| Formula | Case | Functional | Remark | Result |
|---|---|---|---|---|
| α-cristobalite SiO$_2$(101) surface with 4.9 single silanol groups per nm² | C atom (bonded to 3 H and C; 2.3 Å above the adsorbate-free surface's top heavy atom) of intact adsorbed InEt3, θ = 0.61 nm⁻² | PBEsol ΔSCF on r²SCAN+rVV10 geometries | its lab check passed, but had no case like this | BE(C 1s) relative to E$_{vac}$ of the surface prior to adsorption (single-line experimental calibration) 289.97 eV |
| bare amorphous InGaZnO4 | C atom (in CH3; bonded to 3 H, and to Ga of the surface) of reacted GaMe3 (split into C2H6Ga (on O) and CH3 (on Ga)), coverage 0.86 per nm² | r²SCAN ΔSCF on r²SCAN+rVV10 geometries | its lab check passed, but had no case like this; one small patch, and a learned potential made the glass; other products may be lower | BE(C 1s) relative to E$_{vac}$ of the surface prior to adsorption (single-line experimental calibration) 289.06 eV |
| bare Cu(111) | C atom (in C6H6N; bonded to H and 2 C, and to Cu of the surface) of the adsorbed product of the step aniline → NHPh* + H* (aniline dissociates at a bond to H), coverage 1.14 per nm² | PBEsol ΔSCF on r²SCAN+rVV10 geometries | its lab check passed, but had no case like this; the product may have lower forms | C 1s core-level binding energy (CLBE, Fermi-level reference, aligned to one measured peak) 284.29 eV |
| amorphous Si3N4 with 4.3 NH2 and 4.3 NH per nm² | C atom (in C4F5; bonded to 2 F and C) of reacted hexafluorobutadiene (split into C4F5 (on N) and F (on Si)), coverage 0.86 per nm² | PBEsol ΔSCF on r²SCAN+rVV10 geometries | its lab check passed, but had no case like this; one small patch, and a learned potential made the glass; the surface is metastable, as it has a lower form; other products may be lower; less sure, as electrons probably drifted into a level that the hole pulls down | BE(C 1s) relative to E$_{vac}$ of the surface prior to adsorption (single-line experimental calibration) 293.48 eV |
| clean Co(0001) | C atom (in C6H6N; bonded to H and 2 C, and to 2 Co of the surface) of the adsorbed product of the step aniline → NHPh* + H* (aniline dissociates at a bond to H), θ = 1.19 nm⁻² | r²SCAN ΔSCF on r²SCAN+rVV10 geometries | its lab check passed, but had no case like this; the product may have lower forms | C 1s core-level binding energy (CLBE, Fermi-level reference, aligned to one measured peak) 284.70 eV |
| clean CoSi$_2$(111) with the surface stacking sequence Si/Co/Si | C atom (bonded to 3 H and C) of intact adsorbed Pt(MeCp)Me3, θ = 0.91 nm⁻² | RPBE ΔSCF on r²SCAN+rVV10 geometries | its lab check passed, but had no case like this | C 1s core-level binding energy (CLBE, Fermi-level reference, aligned to one measured peak) 285.26 eV |
| gaseous isopropoxodimethylgallium (GaMe2(OiPr)) | C atom (bonded to 3 H and Ga; one of 2 alike), free molecule | PBEsol ΔSCF on r²SCAN+rVV10 geometries | its lab check passed, but lacked some of these elements | C 1s CEBE (vs. vacuum, calibrated to one measured line) 289.92 eV; carbon 1s core-electron binding energy shift (ΔCEBE) from C bonded to 4 H in gaseous CH$_4$ -0.92 eV |
| gaseous N,N'-diisopropylacetamidine (HiPr-amd) | C atom (bonded to 3 H and C; C-C 1.52 Å; one of 2 alike), free molecule | HSE06 ΔSCF on r²SCAN+rVV10 geometries | - | C 1s CEBE (vs. vacuum, calibrated to one measured line) 289.89 eV; carbon 1s core-electron binding energy shift (ΔCEBE) from C bonded to 4 H in gaseous CH$_4$ -0.95 eV |
| gaseous tetramethyltin (SnMe4) | C atom (bonded to 3 H and Sn; one of 4 alike), free molecule | PBEsol ΔSCF on r²SCAN+rVV10 geometries | - | C 1s CEBE (vs. vacuum, calibrated to one measured line) 289.67 eV; carbon 1s core-electron binding energy shift (ΔCEBE) from C bonded to 4 H in gaseous CH$_4$ -1.17 eV |
| pristine RuAl (110) facet | C atom (bonded to O and Mo; one of 3 alike) of intact adsorbed Mo(CO)6, θ = 1.00 nm⁻² | RPBE ΔSCF on r²SCAN+rVV10 geometries | its lab check passed, but had no case like this; at best metastable, as a reacted form is lower | C 1s core-level binding energy (CLBE, Fermi-level reference, aligned to one measured peak) 285.74 eV |
| pristine monoclinic ZrO$_2$(-111) | C atom (in C3H9Si; bonded to 3 H and Si; one of 3 alike) of reacted SiMe3(NHSiMe3) (split into C3H9Si (on O) and C3H10NSi (on Zr)), θ = 0.75 nm⁻² | r²SCAN ΔSCF on r²SCAN+rVV10 geometries | its lab check passed, but had no case like this; other products may be lower | BE(C 1s) relative to E$_{vac}$ of the surface prior to adsorption (single-line experimental calibration) 289.34 eV |
| hydroxylated monoclinic HfO2(-111), with 2.3 terminal OH and 2.3 bridging OH per nm² | C atom (bonded to H, C and S; one of 2 alike) of intact adsorbed thiophene, coverage 0.76 per nm² | HSE06 ΔSCF on r²SCAN+rVV10 geometries | its lab check passed, but had no case like this | BE(C 1s) relative to E$_{vac}$ of the surface prior to adsorption (single-line experimental calibration) 290.15 eV |
| pristine TiN (100) facet | C atom (in C3H9Si; bonded to 3 H and Si; one of 3 alike) of the adsorbed product of the step SiMe3Cl → SiMe3* + Cl*, θ = 0.86 nm⁻² | RPBE ΔSCF on r²SCAN+rVV10 geometries | its lab check passed, but had no case like this; the product may have lower forms | C 1s core-level binding energy (CLBE, Fermi-level reference, aligned to one measured peak) 285.15 eV |
| hydroxylated (0001) surface of α-Al$_2$O$_3$ with a bridging OH density of 15.3 nm⁻² | C atom (in C5H5Ru; bonded to H, 2 C and Ru; one of 5 alike) of the adsorbed product of the step O-H* + RuCp2 → O-Ru(C5H5)* + CpH, θ = 0.73 nm⁻² | r²SCAN ΔSCF on r²SCAN+rVV10 geometries | its lab check passed, but had no case like this; the product may have lower forms | BE(C 1s) relative to E$_{vac}$ of the surface prior to adsorption (single-line experimental calibration) 288.65 eV |
| bare, distorted (100) surface of cubic TaN | C atom (bonded to 3 H and C) of intact adsorbed acetic acid, θ = 0.65 nm⁻² | r²SCAN ΔSCF on r²SCAN+rVV10 geometries | its lab check passed, but had no case like this; the thin slab distorts; the surface is metastable, as it has a lower form; the slab is probably too thin, so it may be 0.4 eV off; at best metastable, as a reacted form is lower | C 1s core-level binding energy (CLBE, Fermi-level reference, aligned to one measured peak) 285.93 eV |
| clean Ru(0001) | C atom (bonded to 2 H, N and C; one of 2 alike) of intact adsorbed trimethyl(pyrrolidino)silane, θ = 0.99 nm⁻² | r²SCAN ΔSCF on r²SCAN+rVV10 geometries | its lab check passed, but had no case like this | C 1s core-level binding energy (CLBE, Fermi-level reference, aligned to one measured peak) 285.59 eV |
| clean Mo(110) | C atom (bonded to H and 2 C, and to 3 Mo of the surface) of intact adsorbed Pt(MeCp)Me3, θ = 0.89 nm⁻² | r²SCAN ΔSCF on r²SCAN+rVV10 geometries | its lab check passed, but had no case like this; partly dissociated, with a bond stretched by over 18% | C 1s core-level binding energy (CLBE, Fermi-level reference, aligned to one measured peak) 284.38 eV |
| pristine p(2×2)-reconstructed Si(100) with buckled dimers | C atom (bonded to 3 H and O; one of 4 alike) of intact adsorbed Ti(OMe)4, θ = 0.85 nm⁻² | PBEsol ΔSCF on r²SCAN+rVV10 geometries | its lab check passed, but had no case like this; less sure, as electrons probably drifted into a level that the hole pulls down | BE(C 1s) relative to E$_{vac}$ of the surface prior to adsorption (single-line experimental calibration) 291.75 eV |
| clean Rh(111) | C atom (bonded to H and 2 C) of intact adsorbed MgCp2, θ = 1.01 nm⁻² | RPBE ΔSCF on r²SCAN+rVV10 geometries | its lab check passed, but had no case like this; partly dissociated, with a bond stretched by over 18%; at best metastable, as a reacted form is lower | C 1s core-level binding energy (CLBE, Fermi-level reference, aligned to one measured peak) 283.93 eV |
| Ir(111) with a quarter monolayer of O adsorbed at fcc hollows in a (2×2) pattern | C atom (bonded to 3 H and N; C-N 1.45 Å; one of 2 alike) of intact adsorbed Ta(NMe2)5, θ = 0.98 nm⁻² | r²SCAN ΔSCF on r²SCAN+rVV10 geometries | its lab check passed, but had no case like this; at best metastable, as a reacted form is lower | C 1s core-level binding energy (CLBE, Fermi-level reference, aligned to one measured peak) 284.77 eV |
| bare TiSi$_2$ (001) substrate (C54 phase) | C atom (bonded to O and 2 C, and to Si of the surface) of intact adsorbed acetone, θ = 0.64 nm⁻² | RPBE ΔSCF on r²SCAN+rVV10 geometries | its lab check passed, but had no case like this; the thin slab distorts; the surface is metastable, as it has a lower form | C 1s core-level binding energy (CLBE, Fermi-level reference, aligned to one measured peak) 285.69 eV |
| hydroxylated bixbyite In2O3(111), with 3.4 bridging OH per nm² | C atom (in C2H5S; bonded to 3 H and C) of the adsorbed product of the step OH* + EtSH → SEt* + H2O, coverage 0.56 per nm² | PBEsol ΔSCF on r²SCAN+rVV10 geometries | its lab check passed, but had no case like this; the product may have lower forms | BE(C 1s) relative to E$_{vac}$ of the surface prior to adsorption (single-line experimental calibration) 289.18 eV |
| gaseous tris(acetylacetonato)aluminium (Al(acac)3) | C atom (bonded to O and 2 C; one of 6 alike), isolated molecule | RPBE ΔSCF on r²SCAN+rVV10 geometries | its lab check passed, but lacked some of these elements | C 1s CEBE (vs. vacuum, calibrated to one measured line) 291.86 eV; carbon 1s core-electron binding energy shift (ΔCEBE) from C bonded to 4 H in gaseous CH$_4$ 1.02 eV |
| bare (010) surface of NiSi (space group Pnma, b < a and b < c) | C atom (bonded to 3 H and Zn) of intact adsorbed ZnMe2, θ = 0.89 nm⁻² | r²SCAN ΔSCF on r²SCAN+rVV10 geometries | its lab check passed, but had no case like this; the thin slab distorts; the surface is metastable, as it has a lower form; at best metastable, as a reacted form is lower | C 1s core-level binding energy (CLBE, Fermi-level reference, aligned to one measured peak) 282.70 eV |
| gaseous tris(acetylacetonato)indium (In(acac)3) | C atom (bonded to 3 H and C; one of 6 alike), free molecule | HSE06 ΔSCF on r²SCAN+rVV10 geometries | its lab check passed, but lacked some of these elements | C 1s CEBE (vs. vacuum, calibrated to one measured line) 290.49 eV; carbon 1s core-electron binding energy shift (ΔCEBE) from C bonded to 4 H in gaseous CH$_4$ -0.35 eV |
| pristine AlN (10-10) facet | C atom (bonded to 3 H and C) of intact adsorbed EtOH, θ = 1.08 nm⁻² | r²SCAN ΔSCF on r²SCAN+rVV10 geometries | its lab check passed, but had no case like this; at best metastable, as a reacted form is lower | BE(C 1s) relative to E$_{vac}$ of the surface prior to adsorption (single-line experimental calibration) 290.67 eV |
| gaseous 1-methylcyclopentadiene (MeCpH) | C atom (bonded to 2 H and 2 C), isolated molecule | HSE06 ΔSCF on r²SCAN+rVV10 geometries | - | C 1s CEBE (vs. vacuum, calibrated to one measured line) 290.76 eV; carbon 1s core-electron binding energy shift (ΔCEBE) from C bonded to 4 H in gaseous CH$_4$ -0.08 eV |
| gaseous tetramethoxohafnium (Hf(OMe)4) | C atom (bonded to 3 H and O; one of 4 alike), free molecule | r²SCAN ΔSCF on r²SCAN+rVV10 geometries | its lab check passed, but lacked some of these elements | C 1s CEBE (vs. vacuum, calibrated to one measured line) 291.98 eV; carbon 1s core-electron binding energy shift (ΔCEBE) from C bonded to 4 H in gaseous CH$_4$ 1.14 eV; initial-state part of BE(C 1s) − BE(1s of C bonded to 4 H in CH$_4$ gas) 1.62 eV; final-state effect on the C 1s core-electron binding energy shift from C bonded to 4 H in gaseous CH$_4$ -0.48 eV |
| clean, dimerized Si$_{0.5}$Ge$_{0.5}$(100) with p(2x2) dimer buckling | C atom (in C2H5; bonded to 3 H and C) of reacted AlEt3 (split into C4H10Al (on Ge) and C2H5 (on Si)), θ = 0.82 nm⁻² | PBEsol ΔSCF on r²SCAN+rVV10 geometries | its lab check passed, but had no case like this; one random arrangement of the alloy; other products may be lower | BE(C 1s) relative to E$_{vac}$ of the surface prior to adsorption (single-line experimental calibration) 289.31 eV |
| gaseous tricarbonyl(2,3-dimethylbutadiene)ruthenium (Ru(dmbd)(CO)3) | C atom (bonded to 3 H and C; one of 2 alike), free molecule | r²SCAN ΔSCF on r²SCAN+rVV10 geometries | its lab check passed, but lacked some of these elements | C 1s CEBE (vs. vacuum, calibrated to one measured line) 290.92 eV; carbon 1s core-electron binding energy shift (ΔCEBE) from C bonded to 4 H in gaseous CH$_4$ 0.08 eV; initial-state part of BE(C 1s) − BE(1s of C bonded to 4 H in CH$_4$ gas) 0.95 eV; final-state effect on the C 1s core-electron binding energy shift from C bonded to 4 H in gaseous CH$_4$ -0.87 eV |
| gaseous tris(N,N'-diisopropylformamidinato)yttrium (Y(iPr-fmd)3) | C atom (bonded to H, 2 N and Y; one of 3 alike), free molecule | HSE06 ΔSCF on r²SCAN+rVV10 geometries | its lab check passed, but lacked some of these elements | C 1s CEBE (vs. vacuum, calibrated to one measured line) 291.63 eV; carbon 1s core-electron binding energy shift (ΔCEBE) from C bonded to 4 H in gaseous CH$_4$ 0.79 eV |
| gaseous (cyclopentadienyl)tris(dimethylamido)zirconium (ZrCp(NMe2)3) | C atom (bonded to H, 2 C and Zr; one of 5 alike), free molecule | HSE06 ΔSCF on r²SCAN+rVV10 geometries | its lab check passed, but lacked some of these elements | C 1s CEBE (vs. vacuum, calibrated to one measured line) 289.95 eV; carbon 1s core-electron binding energy shift (ΔCEBE) from C bonded to 4 H in gaseous CH$_4$ -0.89 eV |